DFT results

## tetragonal Co9CeSi4 (space group I4/mcm, No. 140)
r2SCAN meta-GGA results
volume: 12.2 Å³/atom

## monoclinic Ga4Ca3Ge2 (space group C2/m, No. 12)
r2SCAN meta-GGA results
volume: 22.4 Å³/atom